DFT results

ordered CaSe0.5S0.5 (P4/mmm, #123) was studied in PET-MAD-S 1.6+D3(BJ) (machine-learned potential), where its volume equals 24.2 Å³ per atom.
rutile vanadium dioxide(001) (7.0 Å thin film) was studied in AM05, where its electronic density of states near the Fermi level (within about 0.2 eV) equals 0.507 states/eV per atom, its spin polarization near the Fermi level equals 69.63 % and its maximum atom-resolved spin moment equals 0.657 μ_B.
Within HSE06@PBE, a sheet of HgSbSe2S is found to have a calculated energy gap of 1.46 eV.
Within hybrid DFT (HSE06), the (110) surface of InAlN2 (I-42d) (8.3 Å film) is found to have a calculated direct gap Eg,dir of 2.147 eV. Experimentally, Al0.5In0.5N (alloy, wurtzite, P63mc) has an optical gap of 2.56 eV (film, sputtered on sapphire, degenerate n-type 10^20-10^21 cm-3, Burstein-Moss shifted).
MnCaSi(100) (P4/nmm, #129) (5.9 Å thin film) was studied in RPBE, where its magnetization M equals 0.73 Bohr magnetons per atom.
Within DFT-PBE, La2SO6(001) (C2/c, #15) (7.9 Å thin film) (remark: doubtful: it includes the strain energy of another functional's geometry) is found to have a surface energy σ of 0.82 J/m2.
LaIn3 (Pm-3m) was studied in DFT-PBE, where its electronic density of states near the Fermi level (within about 0.4 eV) equals 0.494 states/eV per atom.
Bi2Cu(101) (I4/mcm, #140) (8.8 Å thin film) was studied in DFT-PBE (remark: doubtful), where its electronic density of states near the Fermi level (within about 0.2 eV) equals 0.503 states/eV per atom.
Within DFT (LDA), a freestanding sheet of PtSnS4 (C2/m, #12) (2-layer slab) is found to have a calculated direct gap Eg,dir of 1.102 eV.
The (0001) surface of CrSn2 (P6222) (12.4 Å film) was studied in DFT-PBE, where its electronic density of states near the Fermi level (within about 0.2 eV) equals 0.701 states/eV per atom, its spin polarization near the Fermi level equals -2.05 % and its maximum atom-resolved spin moment equals 3.572 μ_B.
Within DFT-PBEsol, a Pd-for-Pt substitution (Pd_Pt) (site 4 of 4) in ordered Zr0.75Ti0.25PtSi (Pm, #6) (1/8 substitution) is found to have a ΔE_sub of 0.41 eV.
L21 Zn2AgAu(110) (4.4 Å thin film) was studied in DFT-PBEsol, where its ⟨dNN⟩ equals 2.681 Å, its height difference between the highest and lowest nuclei in the film equals 2.473 Å and its min. internuclear distance equals 2.656 Å.
The (001) surface of Ag4WO4 (I4/mmm) (9.7 Å film) was studied in DFT-PBE, where its electron affinity (EA) equals 3.82 eV.
ordered MoS1.25Se0.25Te0.5 (Cm, #8) was studied in r2SCAN+D3(BJ), where its cell parameter a equals 16.05 Å, its length of lattice vector b equals 3.276 Å, its c lattice constant equals 11.30 Å, its ρ_calc equals 6.005 g/cm³, its ⟨dNN⟩ equals 2.461 Å and its β (conventional cell) equals 125.2 degrees.
A Si-for-P substitution (Si_P) in Ca3P2O8 (R-3m, #166) (doped with 25% silicon) was studied in DFT-PBEsol, where its total magnetization of the cell equals 1 μ_B and its maximum atom-resolved spin moment equals 0.213 μ_B.
Within DFT (r2SCAN), copper diphosphide(110) (P21/c, #14) (7.1 Å thin film) is found to have a ⟨dNN⟩ of 2.229 Å, a height difference between the highest and lowest nuclei in the film of 6.171 Å and a min. internuclear distance of 2.198 Å.
Within RPBE, a (111) film of AuBi2 (about 8 Å thick, with Ag for the outermost Bi) is found to have an E_vac − EF of 4.34 eV.
Within PBE+rVV10L, ordered W0.5Mo0.5N(100) (Pnnm, #58) (4.9 Å thin film) (remark: doubtful: it includes the strain energy of another functional's geometry) is found to have a surface energy σ of 2.16 J/m2.
The (11-20) surface of InGaAsSb (P3m1) (8.6 Å film) was studied in PET-OMat-S (machine-learned potential), where its surface energy σ equals 0.24 J/m2.
Within MACE-MPA-0 (machine-learned potential), ordered Hf0.2Zr0.4Ti0.4N (C2/m, #12) is found to have a ΔHf of -1.73 eV per atom.
Within MACE-MPA-0 (machine-learned potential), Zn6Se3TeS2 (P2, #3) is found to have a transverse sound velocity vt of the polycrystalline aggregate of 2.263 km s⁻¹ and a Debye temperature derived from elastic moduli of 271.5 K.
Na4ZnCdS4 (I222) was studied in HSE06@PBE, where its calculated direct gap Eg,dir equals 3.055 eV.
A freestanding sheet of Ga2In4Se3S3 was studied in DFT-PBEsol, where its mixing enthalpy ΔH_mix with respect to In2SeS and Ga2SeS in the same 2D structure equals 12.35 meV per atom.
A neutral Si-site vacancy (V_Si) (site 3 of 3) in ordered Sn0.5GeSi1.5N4 (Pm, #6) (28-atom simulation cell) was studied in DFT-PBEsol (remark: doubtful: the moment doesn't fit the electron count, so bands are partly filled on this k-mesh), where its total magnetization of the cell equals 2.717 μ_B and its maximum atom-resolved spin moment equals 0.498 μ_B.
Within DFT-PBEsol, PdPtGe2 (Pmn21, #31) is found to have a volume of 16.0 Å³ per atom.
Au substituting for Ga in SrGaAl2Si (P-3m1) (1 in 8) was studied in PW91 (remark: doubtful: it includes the strain energy of another functional's geometry), where its ΔE_sub equals -0.66 eV.
hcp nickel(10-10) (8.6 Å thin film) was studied in DFT-PBE, where its magnetization M equals 0.68 Bohr magnetons per atom.
Mo2HfSi6(001) (C222, #21) (19.5 Å thin film) was studied in DFT-PBEsol, where its electronic density of states near the Fermi level (within about 0.2 eV) equals 0.379 states/eV per atom.
Within r2SCAN+D3(BJ), a freestanding sheet of ordered Zr0.5Ti0.5Se1.5Te0.5 (Pm, #6) (2-layer slab) (remark: doubtful: differences from other cells or methods may come from unequal k-meshes, smearings or other settings) is found to have an electronic density of states near the Fermi level (within about 0.2 eV) of 0.158 states/eV per atom.
Within DFT-PBEsol, InNi2ZrCd (Cmmm, #65) is found to have a cell parameter a of 9.520 Å, a length of lattice vector b of 9.849 Å, a c lattice constant of 3.542 Å, a ρ_calc of 8.716 g/cm³, a ⟨dNN⟩ of 2.572 Å and an avg. distance from Cd to its 6 NNs of 2.716 Å.
Within DFT-PBEsol, ordered Hf0.25Zr0.5Ti0.25N (P2/m, #10) is found to have a compression modulus of 274 GPa.
Within DFT (LDA), ordered ZnS0.5Se0.5(11-20) (P3m1, #156) (5.8 Å thin film) is found to have a calculated energy gap of 2.38 eV.